Computed values

When undoped TiO2 (rutile, P42/mnm) is measured, the band gap is 3.0 eV (bulk). With DD-RSH-CAM, we obtain for the Ca_Ti defect in rutile titania (1 in 16) a theoretical largest energy gap near the Fermi level of 2.562 eV, a theoretical HOMO-LUMO energy gap ΔEHL of 1.150 eV, a net spin magnetic moment per cell of 2 μB and a largest atomic spin magnetic moment of 0.617 μB.

Experimentally, undoped ZnS (6H, P63mc) has a band gap of 3.84 eV. Calculations on the Sb_S defect (site 1 of 3) in 6H-zinc(II) sulfide (1 in 24) with HSE06 (remark: doubtful: the run may have ended in a false, metastable or unconverged electronic or spin state) yield a theoretical largest energy gap near the Fermi level of 1.801 eV, a net spin magnetic moment per cell of 0.000 μB and a largest atomic spin magnetic moment of 0.000 μB.

With B1WC, we obtain for the Er_Gd defect in gadolinium orthovanadate (I4_1/amd, no. 141) (1 in 6) (remark: doubtful) a theoretical largest energy gap near the Fermi level of 2.818 eV.

With r2SCAN+D4, we obtain for a neutral O vacancy (site 1 of 4) in RbAuS2O8 (P-1) (36-atom cell) (remark: doubtful) a theoretical largest energy gap near the Fermi level of 3.053 eV.

With HSE12, we obtain for the S_Cl defect in a sheet of Cl2MnO2Sn2 (1 in 10) (remark: not the ground state; doubtful: the step to a band edge, which was taken from another method's bands, may not hold here) a theoretical largest energy gap near the Fermi level of 2.344 eV.

With SCAN0, we obtain for the Se_F defect in potassium tetrafluorobromate(III) (I4/mcm, no. 140) (1 in 16) a theoretical largest energy gap near the Fermi level of 3.200 eV, a theoretical HOMO-LUMO energy gap ΔEHL of 3.200 eV, a net spin magnetic moment per cell of 1 μB and a largest atomic spin magnetic moment of 0.556 μB.

Calculations on the Y_Np defect in In3Np (Pm-3m, no. 221) (1 in 8) with CAM-B3LYP (remark: doubtful) yield a theoretical largest energy gap near the Fermi level of 2.951 eV and a theoretical HOMO-LUMO energy gap ΔEHL of 2.951 eV.

Calculations on the Rb_Sr defect (6-fold site) in MoO5Sr2 (C2/m, no. 12) (1 in 8) with DSH (remark: doubtful) yield a theoretical largest energy gap near the Fermi level of 4.639 eV.